The Mg_Hf–Sc_Hf pair in ferroelectric orthorhombic hafnium oxide (charge 0, spin 1/2, about C1 symmetry, nucleus: Sc with 6 O at 2.02 to 2.26 Å, part of the defect, 4.17 Å from the atom with the most spin) was studied in PBEsol on HSE06 geometries (remark: not checked against measurements; a lower, rearranged state exists; the electron may be partly the host's own; the sign means little, as η is near 1), where its nuclear quadrupole coupling constant of ⁴⁵Sc equals -17.7 MHz.
C on O's site next to Sc on Hf's site in HfZrO4 (Pc) (polar orthorhombic phase, Hf and Zr in alternate (001) planes, charge +2, spin 1/2, on the O site with 1 Hf and 2 Zr at a mean 2.11 Å, about C1 symmetry, nucleus: Sc with 6 O at 2.04 to 2.17 Å and 1 C at 2.26 Å, part of the defect, 2.26 Å from the atom with the most spin) was studied in r²SCAN on HSE06 geometries (remark: not checked against measurements), where its nuclear quadrupole coupling constant of ⁴⁵Sc equals 20.8 MHz.